First-principles data

With r²SCAN+rVV10 shifted to the HSE06 gap, we obtain for Ca3Al2Sb4 (C2/c) a n(0) of 3.24, a high-frequency dielectric constant of 10.5, a 589 nm refractive index of 4.17, a Δn(λ → ∞) of 0.238, a birefringence at a wavelength of 589 nm of 0.390 and a direct absorption onset at α = 1 μm⁻¹ of 1.74 eV.
Calculations on C4H8CuN2O4 (P21/c) with r²SCAN+rVV10 shifted to the HSE06 gap yield a n(0) of 1.66, a high-frequency dielectric constant of 2.76, a 589 nm refractive index of 1.68, a Δn(λ → ∞) of 0.213, a birefringence at a wavelength of 589 nm of 0.230 and an Abbe no. of 50.